{"compound": "gas-phase dissociative ionization e⁻ + TiMeF3 → TiMeF2⁺ + F + 2 e⁻", "method": "ωB97M-V//ωB97X-D3(BJ)", "remark": "not checked against measurements", "0 K thermochemical threshold energy [eV]": 14.33}
{"compound": "gas-phase dissociative electron attachment e⁻ + MoOCl(OMe) → MoOCl⁻ + OCH3", "method": "CCSD(T)//ωB97X-D3(BJ)", "remark": "not checked against measurements; some of this molecule's thresholds have a large triples correction; a ground state's spin is unsure", "0 K thermochemical threshold energy [eV]": 2.63}
{"compound": "the gas-phase dissociative ionization e⁻ + SnCl2(C2H4) → SnCl2 + C2H4⁺ + 2 e⁻", "method": "ωB97M-V//ωB97X-D3(BJ)", "remark": "not checked against measurements", "0 K thermochemical threshold energy [eV]": 10.57}
{"compound": "Cl⁻ production by DEA to gas-phase GaCl(OH) with Ga(OH) as the neutral fragment", "method": "ωB97M-V//ωB97X-D3(BJ)", "remark": "not checked against measurements", "0 K thermochemical threshold energy [eV]": -1.51}
{"compound": "gas-phase ion-pair formation e⁻ + TaF4(OSiMe3) → TaF3(OSiMe3)⁺ + F⁻ + e⁻", "method": "ωB97M-V//ωB97X-D3(BJ)", "remark": "not checked against measurements", "0 K thermochemical threshold energy [eV]": 9.09}
{"compound": "gas-phase dissociative ionization e⁻ + MoO2(OMe) → MoO2 + OCH3⁺ (rearranged) + 2 e⁻", "method": "r2SCAN-D4//ωB97X-D3(BJ)", "remark": "not checked against measurements", "0 K thermochemical threshold energy [eV]": 11.79}
{"compound": "gas-phase dissociative ionization e⁻ + SnMe(OH) → SnMe⁺ + OH + 2 e⁻", "method": "CCSD(T)//ωB97X-D3(BJ)", "remark": "not checked against measurements", "0 K thermochemical threshold energy [eV]": 10.75}
{"compound": "gas-phase dissociative electron attachment e⁻ + AlMe2(OMe) → AlMe(OMe)⁻ + CH3", "method": "r2SCAN-D4//ωB97X-D3(BJ)", "remark": "not checked against measurements", "0 K thermochemical threshold energy [eV]": 2.30}
{"compound": "the gas-phase dissociative ionization e⁻ + SeMe(NCO) → Se(NCO)⁺ + CH3 + 2 e⁻", "method": "ωB97M-V//ωB97X-D3(BJ)", "remark": "not checked against measurements", "0 K thermochemical threshold energy [eV]": 11.62}
{"compound": "gas-phase dissociative ionization e⁻ + Zr(OMe)4(CO) → Zr(OMe)3(CO)⁺ + OCH3 + 2 e⁻", "method": "ωB97M-V//ωB97X-D3(BJ)", "remark": "not checked against measurements", "0 K thermochemical threshold energy [eV]": 9.85}
{"compound": "reaction TeCl3(g) + e⁻ → TeCl2⁺(g) + Cl⁻(g) + e⁻", "method": "CCSD(T)//ωB97X-D3(BJ)", "remark": "not checked against measurements", "0 K thermochemical threshold energy [eV]": 6.79}
{"compound": "gas-phase dissociative ionization e⁻ + TiMeF3 → TiMeF2 + F⁺ + 2 e⁻", "method": "PBE0-D3(BJ)//ωB97X-D3(BJ)", "remark": "not checked against measurements", "0 K thermochemical threshold energy [eV]": 23.33}
{"compound": "gas-phase dissociative electron attachment e⁻ + BMe2(NMe2) → BMe(NMe2) + CH3⁻", "method": "ωB97M-V//ωB97X-D3(BJ)", "remark": "not checked against measurements", "0 K thermochemical threshold energy [eV]": 4.36}
{"compound": "the gas-phase dissociative ionization e⁻ + TiCl(NH2)2 → TiCl(NH2)⁺ + NH2 + 2 e⁻", "method": "ωB97M-V//ωB97X-D3(BJ)", "remark": "not checked against measurements", "0 K thermochemical threshold energy [eV]": 11.15}
{"compound": "e + SiCl3(OSiH3) → SiH3O + SiCl3+ + 2e (dissociative ionization, gas phase)", "method": "ωB97M-V//ωB97X-D3(BJ)", "remark": "not checked against measurements", "0 K thermochemical threshold energy [eV]": 13.55}
{"compound": "the gas-phase dissociative electron attachment e⁻ + HfOCl2 → HfOCl + Cl⁻", "method": "r2SCAN-D4//ωB97X-D3(BJ)", "remark": "not checked against measurements", "0 K thermochemical threshold energy [eV]": 1.39}
{"compound": "the gas-phase ion-pair formation e⁻ + AgO → Ag⁺ + O⁻ + e⁻", "method": "B2GP-PLYP-D3(BJ)//ωB97X-D3(BJ)", "remark": "not checked against measurements", "0 K thermochemical threshold energy [eV]": 8.03}
{"compound": "gas-phase ion-pair formation e⁻ + AsH2Me → AsHMe⁺ + H⁻ + e⁻", "method": "PBE0-D3(BJ)//ωB97X-D3(BJ)", "remark": "not checked against measurements", "0 K thermochemical threshold energy [eV]": 10.96}
{"compound": "gas-phase dissociative ionization e⁻ + MoCl2(OMe) → MoCl(OMe)⁺ + Cl + 2 e⁻", "method": "PBE0-D3(BJ)//ωB97X-D3(BJ)", "remark": "not checked against measurements", "0 K thermochemical threshold energy [eV]": 11.62}
{"compound": "the gas-phase dissociative ionization e⁻ + TeH(SiMe3) → Te(SiMe3)⁺ + H + 2 e⁻", "method": "ωB97M-V//ωB97X-D3(BJ)", "remark": "not checked against measurements", "0 K thermochemical threshold energy [eV]": 10.63}
{"compound": "the gas-phase dissociative ionization e⁻ + BH2(iPr) → BH(iPr) + H⁺ + 2 e⁻", "method": "CCSD(T)//ωB97X-D3(BJ)", "remark": "not checked against measurements", "0 K thermochemical threshold energy [eV]": 18.04}
{"compound": "Cl⁻ formation from gas-phase CaCl by electron attachment with loss of atomic Ca", "method": "CCSD(T)//ωB97X-D3(BJ)", "remark": "not checked against measurements", "0 K thermochemical threshold energy [eV]": 0.57}
{"compound": "S⁺ + Bi + 2e⁻ channel in the electron ionization of gas-phase BiS", "method": "PBE0-D3(BJ)//ωB97X-D3(BJ)", "remark": "not checked against measurements", "0 K thermochemical threshold energy [eV]": 13.77}
{"compound": "reaction CaH2(g) + e⁻ → CaH⁺(g) + H⁻(g) + e⁻", "method": "r2SCAN-D4//ωB97X-D3(BJ)", "remark": "not checked against measurements", "0 K thermochemical threshold energy [eV]": 7.38}